| Formula | Symmetry | System | Method | Remark | Result |
|---|---|---|---|---|---|
| rhombohedral CoFeSi₄ | R3̄m, #166 | (0001)-plane biaxial strain: +1.2% | GGA-PBEsol | doubtful | E_strained − E_unstrained 2.818 meV per atom |
| trigonal BrIMg | P3m1, #156 | - | PET-MAD-S 1.6+D3(BJ) (machine-learned potential) | - | lowest ω_opt(Γ) (< 0 if imaginary) 81.14 cm^-1 |
| rhombohedral Ga₂Te₃ (gallium(III) telluride) | R3̄m, #166 | - | r2SCAN+rVV10 | - | near-Fermi-level density of states (DOS, window half-width ≈ 0.2 eV) 0.270 states/eV per atom |
| tetragonal SnS₂ (tin disulfide) | I4̄2d, #122 | (100) in-plane biaxial strain of -4.5%, no out-of-plane cell relaxation | LDA | - | E_strained − E_unstrained 25.62 meV per atom; average in-plane stress (tensile positive) -3.844 GPa |